{"compound": "interstitial N transport along the Σ5 (310)[001] symmetric tilt grain boundary of CsCl-prototype RhAl", "method": "PBEsol", "remark": "not checked against measurements", "energy of the defect at the boundary minus that of the same defect in bulk RhAl [eV]": -2.61}